Computed values

Calculations on the neutral Y_{Ir} defect in Mg₃Y₄Ir (space group P4/mmm, No. 123) (32-atom cell, from the pure elements) with r²SCAN yield a defect formation energy of 2.92 eV. With r²SCAN, we obtain for a neutral Zn vacancy in TiNi9Zn2 (space group P4/mmm) (48-atom cell, from the pure elements) a defect formation energy of 2.43 eV. With HSE06, we obtain for the neutral Hᵢ defect in In₈N₅P₃ (space group Pm, No. 6) (32-atom cell, from the pure elements) (remark: doubtful: it includes the strain energy of another functional's geometry) a defect formation energy of 0.23 eV. Calculations on the neutral V_{Zr} defect (15-fold site) in Zr₃InN (space group Cmcm, No. 63) (30-atom cell, from the pure elements) with HSE06 (remark: doubtful: it includes the strain energy of another functional's geometry) yield a defect formation energy of 3.55 eV. Calculations on the neutral V_{Zn} defect (12-fold site) in CaZn₂ (space group P6₃/mmc, No. 194) (36-atom cell, Zn-rich) with GGA-PBEsol yield a defect formation energy of 1.15 eV. With HSE06, we obtain for a neutral Zr vacancy (next to 2 Mg, 4 Sc and 6 Zr) in MgScZr2 (space group Pmm2) (32-atom cell, from the pure elements) (remark: doubtful: it includes the strain energy of another functional's geometry) a defect formation energy of 2.57 eV. Calculations on the neutral In_{Ga} defect (site 1 of 2) in InGa₃Al₂N₆ (space group P2, No. 3) (24-atom cell, from the pure elements) with HSE06 (remark: doubtful: it includes the strain energy of another functional's geometry) yield a defect formation energy of 1.67 eV. With HSE06, we obtain for the neutral V_{Fe} defect in monoclinic Na₃FeF₆ (40-atom cell, from the pure elements) (remark: doubtful: it includes the strain energy of another functional's geometry) a defect formation energy of 14.64 eV.